In7PAsSb5 (P1), Bi substituting for Sb (site 4 of 5), 1 in 10 by HSE06 (remark: doubtful: it includes the strain energy of another functional's geometry) → substitution energy 0.43 eV
Ta6Ru7 (R-3m), (10-11) surface, 8.7 Å film by HSE06 → work function 4.08 eV
Al<sub>4</sub>Fe<sub>3</sub> (C2/m, monoclinic), neutral interstitial carbon (C<sub>i</sub>), 42-site supercell, μ_Al at the Al-rich limit by PBEsol → formation energy 1.41 eV
In<sub>2</sub>NiSc<sub>2</sub>Sn<sub>4</sub> (Cmmm, orthorhombic), (100) slab, 8.5 Å thin film by r2SCAN+rVV10 → computed band gap 0.00 eV